At the DFT (PBEsol) level, InSbTe2 (P4/mmm) (remark: doubtful) shows an energy of formation of -0.15 eV/atom. According to HSE06 hybrid DFT, AlGe (Cmc21) (remark: doubtful: it includes the strain energy of another functional's geometry) has an energy of formation of 0.06 eV/atom. According to r2SCAN meta-GGA, Cs4Cu3Ag (Pmm2) has an energy of formation of 0.28 eV/atom. According to r2SCAN+D3(BJ), SrB2HfO6 (R-3c) (remark: doubtful: it includes the strain energy of another functional's geometry) has an energy of formation of -3.23 eV/atom. According to DFT (PBEsol), ZrTa2Ge2Si4 (C222) has an energy of formation of -0.54 eV/atom. At the r2SCAN-L level, TaMoAu2 (Cmmm) shows an energy of formation of 0.17 eV/atom. According to HSE06 hybrid DFT, Ta2NbN3 (Cm) has an energy of formation of -1.29 eV/atom. According to HSE06 hybrid DFT, Cd4Hg2STe5 (P3m1) has an energy of formation of -0.47 eV/atom. At the SCAN level, MgY3N (Pm-3m) shows an energy of formation of -0.87 eV/atom. According to DFT (PBEsol), Cs2Mg2Si2O7 (P-31m) has an energy of formation of -2.49 eV/atom. According to r2SCAN+D3(BJ), Ga3AlP3Sb (R3m) (remark: doubtful: it includes the strain energy of another functional's geometry) has an energy of formation of -0.41 eV/atom. According to HSE06 hybrid DFT, Rb2Li2SSe (P4mm) has an energy of formation of -1.29 eV/atom.